First-principles data

formula, functional, remark, calculated Tauc optical gap [eV], refractive index at 633 nm
melt-quenched amorphous Li-doped SiO2 (14 cation % Li), r2SCAN with HSE06's shift, a learned potential made the glass, 7.30, 1.499
melt-quenched amorphous Al20.2Si17.9O53.9N8.1, r2SCAN with HSE06's shift, a learned potential made the glass, 5.82, 1.660